Calculated properties

At the r2SCAN+rVV10 level, the reaction O-H* + Ru(cymene)(chd) → O-Ru(chd)(cymene·H)* (Ru(cymene)(chd) = (1,3-cyclohexadiene)(p-cymene)ruthenium) on TiN(111) ending in a complete oxygen layer at the would-be nitrogen sites, with every third O atom bonded to H (supercell area of 0.93 nm²) (remark: this method missed its lab check on barriers; crowded by its periodic images; from a constrained structure, not a true saddle) shows a surface reaction barrier starting from the adsorbed state of 1.36 eV.